Calculated properties

According to CCSD(T)//ωB97X-D3(BJ), the gas-phase addition reaction of VOCl3 with Si2H6 giving V(SiH3O)(SiH3)Cl3 (remark: not checked against measurements; a species has a lower, rearranged form) has a reaction enthalpy at 298 K of -21.3 kJ/mol. At the r2SCAN-D4//ωB97X-D3(BJ) level, the homogeneous gas-phase protolytic reaction between In(CH3)2I and HI producing In(CH3)I2 and CH4 shows a reaction enthalpy at 298 K of -162.1 kJ/mol. According to PBE0-D3(BJ)//ωB97X-D3(BJ), the homogeneous gas reaction in which IrCl(CO)3 oxidatively adds SiH2Cl2 to afford IrH(SiHCl2)Cl(CO)3 (remark: the same calculation in ωB97M-V missed its lab check on transition metals' reaction enthalpies) has a reaction enthalpy at 298 K of -74.3 kJ/mol. At the ωB97M-V//ωB97X-D3(BJ) level, the gas-phase ligand exchange Ta(CH3)F4 + Al(CH3)3 → Ta(CH3)2F3 + Al(CH3)2F (remark: not checked against measurements) shows a reaction enthalpy at 298 K of -20.0 kJ/mol, a Gibbs energy of reaction at 100 °C and 1 bar of -22.5 kJ/mol, a Gibbs energy of reaction at 200 °C and 1 bar of -23.4 kJ/mol, a Gibbs energy of reaction at 300 °C and 1 bar of -24.4 kJ/mol and a Gibbs energy of reaction at 400 °C and 1 bar of -25.4 kJ/mol.